First-principles data

A surface Al atom (bonded to 3 N, and to N of the adsorbate; level with the adsorbate-free surface's top heavy atom) beside intact adsorbed Hf(NEtMe)4 on bare AlN (10-10) substrate (surface concentration Γ = 0.59 nm⁻²) was studied in r2SCAN on r2SCAN+rVV10 geometries (remark: partly dissociated, with a bond stretched by over 18%; at best metastable, as a reacted form is lower), where its ground-state QTAIM charge of Al equals 2.40 e and its net Bader charge of the core-ionized aluminum atom, core-hole charge included equals 2.66 e.